Simulation summary

* bare C54-TiSi2(001), C atom (bonded to H, 2 C and Ru; one of 3 alike) of intact adsorbed RuCp2, coverage 0.64 per nm²: r2SCAN on r2SCAN+rVV10 geometries (remark: the thin slab distorts; the surface is metastable, as it has a lower form; partly dissociated, with a bond stretched by over 18%; a bond of the surface opens) ground-state q_Bader(C) -0.16 e, Q_Bader of C (final state, incl. core-hole charge) -1.26 e, Bader electron gain ΔN of the adsorbate in response to core ionization (overestimates the transferred charge) 0.68, max–min spread in initial-state C 1s chemical shifts among like atoms 0.34 eV
* β-Si3N4(0001) termination carrying 6.0 NH2 + 6.0 NH per nm², C atom (in a molecule with no bond to the surface; bonded to 3 C and Ru; one of 3 alike) of intact adsorbed (2,4-dimethylpentadienyl)(ethylcyclopentadienyl)ruthenium, adsorption density 0.67 nm⁻²: r2SCAN on r2SCAN+rVV10 geometries ground-state q_Bader(C) -0.08 e, Q_Bader of C (final state, incl. core-hole charge) -1.19 e, Bader electron gain ΔN of the adsorbate in response to core ionization (overestimates the transferred charge) 0.05, max–min spread in initial-state C 1s chemical shifts among like atoms 0.29 eV
* hydroxylated hexagonal La2O3(0001), with 10.0 OH per nm², C atom (in C6H16N2Zr; bonded to 3 H and C; one of 2 alike) of the adsorbed product of the step O-H* + O-Zr(NEtMe)3* → (O)2Zr(NEtMe)2* + HNEtMe (earlier: Zr(NEtMe)4 binds at O-H and loses NEtMe as HNEtMe), coverage 0.83 per nm²: r2SCAN on r2SCAN+rVV10 geometries (remark: one of several forms of this termination; the surface is metastable, as it has a lower form; the product may have lower forms; a little less sure, as it converged slowly) Q_Bader of C (final state, incl. core-hole charge) -1.09 e, Bader electron gain ΔN of the adsorbate in response to core ionization (overestimates the transferred charge) 0.11
* fluorinated (-111) facet of m-HfO2 (θ_F = 18.3 nm⁻²), C atom (bonded to 2 H, N and C; C-N 1.46 Å, C-C 1.53 Å; one of 3 alike) of intact adsorbed Hf(NEtMe)4, adsorption density 0.76 nm⁻²: r2SCAN on r2SCAN+rVV10 geometries (remark: the surface is metastable, as it has a lower form; a bond of the surface opens) ground-state q_Bader(C) 0.44 e, Q_Bader of C (final state, incl. core-hole charge) -0.72 e, Bader electron gain ΔN of the adsorbate in response to core ionization (overestimates the transferred charge) 0.06, max–min spread in initial-state C 1s chemical shifts among like atoms 0.50 eV
* bare W(110), C atom (bonded to O and Ru, and to 2 W of the surface) of intact adsorbed RuCpEt(CO)2, coverage 0.88 per nm²: r2SCAN on r2SCAN+rVV10 geometries ground-state q_Bader(C) 0.09 e, Q_Bader of C (final state, incl. core-hole charge) -0.54 e, Bader electron gain ΔN of the adsorbate in response to core ionization (overestimates the transferred charge) 1.05
* 4H-silicon carbide, (Ga_Si + V_C) complex, 4H polytype, charge +1, on the C site with 4 Si at 1.89 Å and the Si site with 4 C at 1.89 to 1.90 Å, atom: C with 3 Si at 1.85 to 1.88 Å and 1 Ga at 1.97 Å, 2.0 Å from the defect: DFT-r2SCAN (remark: the vacancy's electrons may be shared out unevenly) C Bader charge q (ground state) -2.50 e, Δq_Bader(C) relative to the pristine bulk 0.27 e
* amorphous Ta2O5 bearing 4.7 OH groups per square nanometer, C atom (in C9H21O3Ti; bonded to 3 H and C; one of 6 alike) of the adsorbed product of the step O-H* + Ti(OiPr)4 → O-Ti(OiPr)3* + iPrOH, adsorption density 0.79 nm⁻²: r2SCAN on r2SCAN+rVV10 geometries (remark: one small patch, and a learned potential made the glass; the surface is metastable, as it has a lower form; the product may have lower forms) ground-state q_Bader(C) -0.02 e, Q_Bader of C (final state, incl. core-hole charge) -1.12 e, Bader electron gain ΔN of the adsorbate in response to core ionization (overestimates the transferred charge) 0.10, max–min spread in initial-state C 1s chemical shifts among like atoms 0.31 eV
* fluorinated bixbyite Y2O3(111), with 3.1 bridging F per nm², C atom (in C2H5S; bonded to 2 H, C and S) of reacted EtSH (split into C2H5S (on Y) and H (on O)), coverage 0.52 per nm²: r2SCAN on r2SCAN+rVV10 geometries (remark: other products may be lower) ground-state q_Bader(C) 0.01 e, Q_Bader of C (final state, incl. core-hole charge) -1.05 e, Bader electron gain ΔN of the adsorbate in response to core ionization (overestimates the transferred charge) 0.18
* Ru(0001), with a quarter layer of O in hcp hollows (2×2), C atom (in C6H8Ru; bonded to H, 2 C and Ru; one of 4 alike) of reacted (benzene)(1,3-cyclohexadiene)ruthenium (split into C6H8Ru (on O and Ru) and C6H6 (with no bond to the surface)), coverage 0.99 per nm²: r2SCAN on r2SCAN+rVV10 geometries (remark: other products may be lower) ground-state q_Bader(C) -0.16 e, Q_Bader of C (final state, incl. core-hole charge) -1.16 e, Bader electron gain ΔN of the adsorbate in response to core ionization (overestimates the transferred charge) 0.81, max–min spread in initial-state C 1s chemical shifts among like atoms 0.25 eV
* hydroxylated α-cristobalite SiO2(101) (single silanols, 4.9 OH/nm²), C atom (in C9H17N2O3Zr; bonded to H, 2 C and Zr; C-C 1.38 to 1.42 Å, C-Zr 2.53 Å) of the adsorbed product of the step O-Zr(C5H5)(NMe2)2* + O3 → O-Zr(NMe2)2(C5H5O3)* (earlier: ZrCp(NMe2)3 binds at O-H and loses NMe2 as HNMe2), adsorption density 0.61 nm⁻²: r2SCAN on r2SCAN+rVV10 geometries (remark: the product may have lower forms) ground-state q_Bader(C) -0.21 e
* bare Ti(0001), C atom (in C6H5CoO; bonded to H, 2 C and Co; one of 4 alike) of the adsorbed product of the step CoCp(CO)2 → Co(C5H5)(CO)* + CO*, coverage 0.84 per nm²: r2SCAN on r2SCAN+rVV10 geometries (remark: the product may have lower forms) ground-state q_Bader(C) -0.12 e, Q_Bader of C (final state, incl. core-hole charge) -1.24 e, Bader electron gain ΔN of the adsorbate in response to core ionization (overestimates the transferred charge) 0.66, max–min spread in initial-state C 1s chemical shifts among like atoms 0.14 eV
* clean GaAs(110) surface, C atom (bonded to 3 H and N; one of 8 alike) of intact adsorbed Hf(NMe2)4, adsorption density 0.74 nm⁻²: r2SCAN on r2SCAN+rVV10 geometries ground-state q_Bader(C) 0.33 e, Q_Bader of C (final state, incl. core-hole charge) -0.77 e, Bader electron gain ΔN of the adsorbate in response to core ionization (overestimates the transferred charge) 0.16, max–min spread in initial-state C 1s chemical shifts among like atoms 0.45 eV
* added carbon atom in amorphous TaC, in one cell, at the highest saddle of the easiest endless path, with nearby atoms C 1.46, Ta 2.01, Ta 2.04, Ta 2.11 Å away: DFT-r2SCAN (remark: a learned potential made the glass) atoms-in-molecules (AIM) net charge on the C atom -1.02 e, approximate partial volume of C 8.4 Å^3, max. host atom displacement (C moves most) 0.37 angstrom
* hydroxylated α-Al2O3 (0001) facet with bridge-bonded OH at a surface concentration of 15.3/nm², C atom (in C4FeO4; bonded to O and Fe; C-O 1.15 Å, C-Fe 1.79 Å; one of 2 alike) of the adsorbed product of the step Fe(CO)5 → Fe(CO)4* + CO, adsorption density 0.73 nm⁻²: r2SCAN on r2SCAN+rVV10 geometries (remark: the product may have lower forms; less sure, as electrons probably drifted into a level that the hole pulls down) Q_Bader of C (final state, incl. core-hole charge) 0.40 e, Bader electron gain ΔN of the adsorbate in response to core ionization (overestimates the transferred charge) 0.19
* clean m-ZrO2(-111), C atom (in CH3O; bonded to 3 H and O) of reacted SiMe3(OMe) (split into C3H9Si (on O) and CH3O (on Zr)), adsorption density 0.75 nm⁻²: r2SCAN on r2SCAN+rVV10 geometries (remark: other products may be lower) ground-state q_Bader(C) 0.50 e, Q_Bader of C (final state, incl. core-hole charge) -0.55 e, Bader electron gain ΔN of the adsorbate in response to core ionization (overestimates the transferred charge) 0.18
* amorphous InGaZnO4 bearing 6.9 OH groups per square nanometer, C atom (in C4H11O3Si; bonded to 3 H and C; one of 2 alike) of the adsorbed product of the step O-Si(OEt)3* + H2O → O-Si(OH)(OEt)2* + EtOH (earlier: Si(OEt)4 binds at O-H and loses OEt as EtOH), adsorption density 0.86 nm⁻²: r2SCAN on r2SCAN+rVV10 geometries (remark: one small patch, and a learned potential made the glass; the surface is metastable, as it has a lower form; the product may have lower forms) ground-state q_Bader(C) 0.02 e, Q_Bader of C (final state, incl. core-hole charge) -1.12 e, Bader electron gain ΔN of the adsorbate in response to core ionization (overestimates the transferred charge) 0.07, max–min spread in initial-state C 1s chemical shifts among like atoms 0.30 eV
* clean Si(111) 2×2, adatom/rest-atom reconstructed, C atom (in C5H7O2; bonded to 3 H and C; one of 2 alike) of reacted acetylacetone (enol) (split into C5H7O2 (on Si) and H (on Si)), adsorption density 0.65 nm⁻²: r2SCAN on r2SCAN+rVV10 geometries (remark: the real surface's full reconstruction is left out; other products may be lower; less sure, as electrons probably drifted into a level that the hole pulls down) Q_Bader of C (final state, incl. core-hole charge) -1.14 e, Bader electron gain ΔN of the adsorbate in response to core ionization (overestimates the transferred charge) 0.40
* bare CoSi2(111), ending in a Si-Co-Si trilayer, C atom (bonded to O and Co; one of 7 alike) of intact adsorbed Co2(CO)8, coverage 0.91 per nm²: r2SCAN on r2SCAN+rVV10 geometries (remark: at best metastable, as a reacted form is lower) ground-state q_Bader(C) 1.02 e, Q_Bader of C (final state, incl. core-hole charge) 0.36 e, Bader electron gain ΔN of the adsorbate in response to core ionization (overestimates the transferred charge) 0.90, max–min spread in initial-state C 1s chemical shifts among like atoms 0.30 eV
* anatase TiO2(001) hydroxylated to 4.7 terminal OH groups/nm², C atom (bonded to 3 H and C) of intact adsorbed Si(nPr)(OMe)3, adsorption density 0.78 nm⁻²: r2SCAN on r2SCAN+rVV10 geometries (remark: the real surface's full reconstruction is left out) ground-state q_Bader(C) -0.04 e, Q_Bader of C (final state, incl. core-hole charge) -1.10 e, Bader electron gain ΔN of the adsorbate in response to core ionization (overestimates the transferred charge) 0.10
* clean Ta(110) surface, C atom (in C2H5Ga; bonded to 3 H and C) of reacted GaEt3 (split into C2H5Ga (on Ta), C2H5 (on Ta), C2H4 (on Ta) and H (on Ta)), adsorption density 0.81 nm⁻²: r2SCAN on r2SCAN+rVV10 geometries (remark: other products may be lower; the hole is probably overscreened in this small cell; a charge-transfer final state, so the main line may lie higher) Q_Bader of C (final state, incl. core-hole charge) -1.11 e, Bader electron gain ΔN of the adsorbate in response to core ionization (overestimates the transferred charge) 0.74
* hydroxylated (010) face of beta-Ga2O3 bearing 5.8 terminal and 5.8 bridging OH groups per square nanometer, C atom (in CH3Ga; bonded to 3 H and Ga) of the adsorbed product of the step O-H* + O-GaMe2* → (O)2GaMe* + CH4 (earlier: GaMe3 binds at O-H and loses Me as CH4), adsorption density 0.73 nm⁻²: r2SCAN on r2SCAN+rVV10 geometries (remark: the product may have lower forms) ground-state q_Bader(C) -0.43 e, Q_Bader of C (final state, incl. core-hole charge) -1.20 e, Bader electron gain ΔN of the adsorbate in response to core ionization (overestimates the transferred charge) 0.21